- Co2NiSi6 (space group P-3m1): PBE bulk modulus K 171 GPa
- PrRu4Si2 (space group Cmmm), spin polarization neglected: PBE calculated density 7.39 g/cm³, DOS at the Fermi level 1.30 per eV per atom
- Sr2MnZrO6 (space group R-3): r2SCAN atomic volume 12.4 Å³/atom
- LiNbO3-type magnesium metatitanate (space group R3c): r2SCAN calculated density 3.92 g/cm³, ΔE vs. competing phases 21 meV per atom, atomization energy per atom 6.20 eV per atom [experiment: MgTiO3 (geikielite, ilmenite type, R-3): density = 3.896 g/cm³ (299 K, X-ray diffraction)]
- CsZr2Se4 (space group P2/m), spin polarization neglected: PBE calculated density 4.64 g/cm³, atomization energy per atom 4.80 eV per atom, DOS at the Fermi level 0.39 per eV per atom
- ScNi3Be (space group Pm-3m): r2SCAN atomic volume 12.2 Å³/atom
- Ti2Rh (space group I4/mmm): r2SCAN calculated density 7.23 g/cm³, ΔE vs. competing phases -47 meV per atom, atomization energy per atom 5.60 eV per atom, DOS at the Fermi level 0.40 per eV per atom [experiment: Ti2Rh (phase not stated): density = 6.76 g/cm³]
- protactinium(V) fluoride (space group P4/nbm): HSE06 calculated minimum direct energy gap 5.46 eV
- Li2Cu5S5 (space group P3m1): PBEsol enthalpy of formation -0.47 eV per atom
- Li2MnCl4 (space group Fd-3m): r2SCAN+U+rVV10 maximum on-site magnetic moment 4.35 Bohr magnetons, magnetization 0.00 T, magnetic energy difference ΔE = E_other − EFM (lowest-energy other order) -1 meV per magnetic atom
- LaAlH6 (space group R-3m): DD-r2SCANH with spin-orbit coupling excess of the smallest direct bandgap over the fundamental bandgap at the DD-r2SCANH level 0.62 eV
- D019 ZrNi3: PBE calculated density 8.42 g/cm³, ΔE vs. competing phases -33 meV per atom, atomization energy per atom 5.59 eV per atom, DOS at the Fermi level 0.37 per eV per atom [experiment: density = 8.3 g/cm³]